Cd2Ga2Sn3 (C2/c), P-1 site ordering, fraction of unlike pairs = 75% | HSE06 (remark: doubtful: it includes the strain energy of another functional's geometry) | configurational energy relative to the ordered P-1 structure containing 50% unlike pairs -0.394 meV/atom